crystal  symmetry  system  functional  remark  result
ZnSiO₃  Pnma  -  r²SCAN  -  calculated widest gap near the Fermi level 4.654 eV; calculated gap between filled and empty levels 4.654 eV
LiK₂Sb  Cmcm  neutral missing potassium atom (v_{K}), 32-atom cell, from the pure elements  optPBE-vdW  doubtful: it includes the strain energy of another functional's geometry  defect formation energy 1.66 eV
Ru4Ir4Co  I4/mmm  -  r²SCAN  -  density of states within about 0.2 eV of the Fermi level 0.879 states/eV per atom
Ag₂RaSiSe₄  I222  -  HLE16  -  hole mass (harmonic mean over directions) 0.580 m_e
double perovskite La₂MgGeO₆  -  substitutional yttrium impurity at the lanthanum site (Y_{La}), 1 in 8  evGW0@r2SCAN  -  calculated widest gap near the Fermi level 7.799 eV; calculated gap between filled and empty levels 7.799 eV
AlPt₂Mg  P4/mmm  neutral missing aluminum atom (v_{Al}), 32-atom cell  r²SCAN  -  density of states within about 0.4 eV of the Fermi level 0.208 states/eV per atom
MnFeSi2  P4/mmm  neutral Fe-on-Mn antisite, 32-atom cell, from the pure elements  r²SCAN  -  defect formation energy -0.33 eV
Cu₂AuRh  P4/mmm  -  PBEsol  without LO-TO splitting  top optical phonon 236 cm-1
AuPd₁₄Nb  P4/mmm  neutral missing palladium atom (v_{Pd}) (site 2 of 5), 32-atom cell, from the pure elements  PBEsol  -  defect formation energy 1.36 eV
WTiO₄  Pnc2  -  r²SCAN  -  energy of formation -2.60 eV/atom
(010) TiHfSi surface  Pnma  3.6 Å film  optB88-vdW  doubtful: it includes the strain energy of another functional's geometry  surface energy 2.27 J/m2
GaBaGeSb₃  P2₁/m  -  optB86b-vdW  -  density of states within about 0.4 eV of the Fermi level 0.217 states/eV per atom
Nb₃Ca₂O₈  C2/m  substitutional tantalum impurity at the niobium site (Ta_{Nb}) (site 2 of 2), 1 in 6  PBEsol+DMFT  -  largest lasting moment of a d shell in the paramagnet 0.341 μB; largest instantaneous moment of a d shell 1.488 μB
LiMnPO5  P-1  neutral Mn-on-Li antisite, 32-atom cell  PBEsol  -  net spin moment of the cell 4 μB; largest spin moment on one atom 3.963 μB
V₃NbSe₈  Imm2  -  r2SCAN+D3(BJ)  -  net moment 0.33 μB/atom
ZnPdSr₂  R3m  -  SevenNet-0 (machine-learned potential)  -  energy of formation -0.50 eV/atom